Formula  Space group  Functional  B0 [GPa]
LaKSe₂  P3̄m1, #164  PET-OMAD-S (machine-learned potential)  29